First-principles data

triclinic VRuO3 (P-1, #2), (010)-oriented surface, 8.5 Å thick layer; HSE06 (remark: doubtful: the run may have ended in a false, metastable or unconverged electronic or spin state); computed band gap 0.95 eV
tetragonal Fe3Pt2Ni (P4/mmm, #123), (110)-oriented surface, 7.5 Å thick layer; HSE06; computed band gap 0.00 eV
cubic Pd4MgAl3 (Im-3m, #229); HSE06; computed band gap 0.00 eV
BaPtNiAl5 (Imm2), (100) surface, 4.1 Å film; PBEsol; computed band gap 0.00 eV
GaGeSe (R-3m); r2SCAN+D3(BJ); computed band gap 0.68 eV
Zr2V3Ir (P63/mmc), (10-10) surface, 13.3 Å film; PBEsol; computed band gap 0.00 eV
monoclinic HfTiV10 (C2/m, #12); HSE06; computed band gap 0.00 eV
hexagonal TaAs (P63/mmc, #194); HSE06; computed band gap 0.00 eV
orthorhombic CrNiP (Pnma, #62), (010)-oriented surface, 5.2 Å thick layer; HSE06 (remark: not the ground state); computed band gap 0.00 eV
monoclinic In3GaAs2Sb2 (C2/m, #12), (100)-oriented surface, 20.1 Å thick layer; PBEsol; computed band gap 0.00 eV
orthorhombic LuMn2C2 (Fddd, #70); r2SCAN; computed band gap 0.00 eV
orthorhombic LaAl2Si2 (Fmmm, #69); HSE06; computed band gap 0.00 eV
monoclinic W3Mo4 (C2/m, #12); PBEsol; computed band gap 0.00 eV
PtHg (P4/mmm), (110) surface, 16.8 Å film; r2SCAN; computed band gap 0.00 eV
hexagonal SnAt2 (P63mc, #186), 2D sheet, 3 layers thick; r2SCAN+rVV10; computed band gap 1.51 eV
tetragonal LaPd4In2 (I4/mmm, #139), (101)-oriented surface, 4.4 Å thick layer; r2SCAN+SOC; computed band gap 0.00 eV
Cd4HgO5 (C2/m), (100) surface, 14.4 Å film; HSE06; computed band gap 0.58 eV
monoclinic PtPdTe2Se2 (Pc, #7), (010)-oriented surface, 19.6 Å thick layer; LAK; computed band gap 0.00 eV
RbScO2, (110) film, about 10 Å thick (on the ordered crystal's own axes); PBEsol; computed band gap 2.82 eV
orthorhombic Ca2AgN (Cmcm, #63), (110)-oriented surface, 10.4 Å thick layer; LDA; computed band gap 0.00 eV
tetragonal Zr2TiNb2N5 (I4mm, #107), (110)-oriented surface, 8.8 Å thick layer; r2SCAN; computed band gap 0.00 eV
TaSi (Pnma); HSE06; computed band gap 0.00 eV
orthorhombic Hf4CN (Cmmm, #65); HSE06; computed band gap 0.00 eV
CsClF (I4/mmm), (110) surface, 9.0 Å film; r2SCAN; computed band gap 3.49 eV
rhombohedral V3Ru4Zn (R-3m, #166), (11-20)-oriented surface, 4.2 Å thick layer; HSE06; computed band gap 0.00 eV
BaZn3Ga (I4mm); LDA; computed band gap 0.00 eV
tetragonal LiLa2AuO2Se2 (P-4m2, #115); r2SCAN; computed band gap 1.60 eV
trigonal In3AlAs4 (P3m1, #156), (11-20)-oriented surface, 10.5 Å thick layer; HSE06; computed band gap 1.65 eV
monoclinic TaOI2 (C2/m, #12), 2D sheet, 2 layers thick; HISS; computed band gap 2.16 eV
tetragonal Sr2Ti2As2OF2 (I4/mmm, #139), (100)-oriented surface, 6.0 Å thick layer; LDA; computed band gap 0.00 eV
orthorhombic AgAlSeS (I212121, #24); HSE06; computed band gap 2.72 eV
monoclinic CoCu3Sn6 (P21/c, #14), (001)-oriented surface, 9.1 Å thick layer; HSE06; computed band gap 0.00 eV